DFT results

Within HISS, an O-vacancy defect near the HfO2(100) (orthorhombic)/SiO2 (amorphous) interface (1.8 Å into the orthorhombic HfO2 from interface 2, at a site bonded to 3 Hf, Fermi level at the VBM of orthorhombic HfO2, against O2 molecules) (remark: one site in one model; not converged with the cell's size; not checked against measurements) is found to have a formation energy of the +2 charge state of -2.25 eV, a formation energy of the +1 charge state of 2.30 eV, a formation energy of the 0 charge state of 6.99 eV and a formation energy of the -1 charge state of 12.98 eV.
In substituting for Sn neighboring H at an interstitial site in rutile tin dioxide (space group #136) (charge +1, spin 1/2, about C1 symmetry, nucleus: Sn with 6 O at 2.00 to 2.17 Å, 2.17 Å from the atom with the most spin) was studied in PBEsol on HSE06 geometries (remark: the isotropic part lacks core polarization), where its isotropic component of the tin-119 hyperfine tensor equals 124 MHz and its A_dip(¹¹⁹Sn) (A∥ = A_iso + 2A_dip) equals 2.68 MHz.